Computed values

vdW-DF-cx run on LaNiGe [I41md, tetragonal] (remark: doubtful: it includes the strain energy of another functional's geometry) finished: E_form = -0.70 eV atom⁻¹
HSE run on WTi2Al [P42/mmc, tetragonal] (remark: doubtful: it includes the strain energy of another functional's geometry) finished: E_form = -0.09 eV atom⁻¹
GGA-PBEsol run on Li2ScO2F [P-3m1] finished: E_form = -3.02 eV atom⁻¹
MACE-MPA-0 (machine-learned potential) run on Cs4RbCuO2Te [P4/mmm] finished: E_form = -1.08 eV atom⁻¹
r²SCAN+D3(BJ)-ATM run on Mg2CdZnSe4 [Cm, monoclinic] (remark: doubtful: it includes the strain energy of another functional's geometry) finished: E_form = -1.11 eV atom⁻¹
vdW-DF3-opt2 run on Hf3BN2 [Immm, orthorhombic] (remark: doubtful: it includes the strain energy of another functional's geometry) finished: E_form = -1.59 eV atom⁻¹
r²SCAN run on K2Ag2Cd2Se3S [P1, triclinic] finished: E_form = -0.80 eV atom⁻¹
PET-OMat-S+D3(BJ) (machine-learned potential) run on RbKH2Cl4 [I422, tetragonal] finished: E_form = -1.52 eV atom⁻¹